| Crystal | System | Theory | Remark | Segregation energy at the most favorable site relative to the corresponding bulk CoSi2 site, negative if segregating [eV] |
|---|---|---|---|---|
| interstitial C at the Σ5 (310)[001] symmetric tilt grain boundary in fluorite CoSi2 | 1.12 solute atoms per nm² | DFT (PBEsol) | not checked against measurements; a lower structure may exist | -1.52 |